Simulation summary

Calculations on AlCo2Hf2Pt2Zn (space group #115) with PBEsol+DMFT yield a largest long-lived d-shell local moment in the paramagnetic state of 0.902 μB and a largest equal-time local magnetic moment of any d shell of 1.558 μB.
Calculations on a Ge_Ga center in CuGaMn (space group #189) (1 in 9) with PBEsol+DMFT yield a largest long-lived d-shell local moment in the paramagnetic state of 3.100 μB and a largest equal-time local magnetic moment of any d shell of 3.344 μB.
With PBEsol+DMFT, we obtain for a Sn_Fe center in L12 Fe3Ge (4.17% Sn) a largest long-lived d-shell local moment in the paramagnetic state of 1.892 μB and a largest equal-time local magnetic moment of any d shell of 2.350 μB.
With PBEsol+DMFT, we obtain for the (001) surface plane of C3Cr2Hf2 (space group #12) (4.8 Å film) a largest long-lived d-shell local moment in the paramagnetic state of 0.669 μB, a largest equal-time local magnetic moment of any d shell of 2.038 μB and an effective mass enhancement of 1.535.
Calculations on a Sn_Fe center in Co2FeSi (space group #225) (25% Sn) with PBEsol+DMFT yield a largest long-lived d-shell local moment in the paramagnetic state of 2.462 μB and a largest equal-time local magnetic moment of any d shell of 2.675 μB.
Calculations on LaCoBN (space group P4/nmm) with PBEsol+DMFT yield a largest long-lived d-shell local moment in the paramagnetic state of 0.110 μB, a largest equal-time local magnetic moment of any d shell of 1.407 μB and an effective mass enhancement of 1.222.
Calculations on the (101) surface of Mn2FeAl3 (space group P4/mmm) (10.8 Å film) with PBEsol+DMFT yield a largest long-lived d-shell local moment in the paramagnetic state of 3.599 μB and a largest equal-time local magnetic moment of any d shell of 3.727 μB.
With PBEsol+DMFT, we obtain for S7SeV2W2 (space group #1) a largest long-lived d-shell local moment in the paramagnetic state of 0.545 μB and a largest equal-time local magnetic moment of any d shell of 1.835 μB.
With PBEsol+DMFT, we obtain for the (010) surface plane of Li3Ni2O6Sb (space group #12) (4.5 Å film) a largest long-lived d-shell local moment in the paramagnetic state of 1.882 μB and a largest equal-time local magnetic moment of any d shell of 1.914 μB.
With PBEsol+DMFT, we obtain for a N_S center in Nb3S6Ti (space group #182) (1 in 24) a largest long-lived d-shell local moment in the paramagnetic state of 1.008 μB and a largest equal-time local magnetic moment of any d shell of 1.663 μB.
With PBEsol+DMFT, we obtain for a Zn_Ni center in GaNi2Si (space group #123) (1 in 16) a largest long-lived d-shell local moment in the paramagnetic state of 0.031 μB and a largest equal-time local magnetic moment of any d shell of 0.952 μB.
With PBEsol+DMFT, we obtain for a V_Ni^{0} center (4-fold site) in As4Ca2Ni3Pd (space group #115) (30-atom cell) a largest long-lived d-shell local moment in the paramagnetic state of 0.123 μB and a largest equal-time local magnetic moment of any d shell of 1.013 μB.
Calculations on a Fe_Pt^{0} center in Fe2Pt (space group #227) (24-atom cell) with PBEsol+DMFT yield a largest long-lived d-shell local moment in the paramagnetic state of 2.652 μB and a largest equal-time local magnetic moment of any d shell of 2.855 μB.
Calculations on FeRh2Sn (space group I4/mmm) with PBEsol+DMFT yield a largest long-lived d-shell local moment in the paramagnetic state of 2.858 μB and a largest equal-time local magnetic moment of any d shell of 2.988 μB.
With PBEsol+DMFT, we obtain for C15 Co2Nb (space group #227) a largest long-lived d-shell local moment in the paramagnetic state of 0.249 μB and a largest equal-time local magnetic moment of any d shell of 1.755 μB.
With PBEsol+DMFT, we obtain for a V_Ru^{0} center in Ba2O6RuTi (space group #123) (40-atom cell) a largest long-lived d-shell local moment in the paramagnetic state of 1.708 μB and a largest equal-time local magnetic moment of any d shell of 2.272 μB.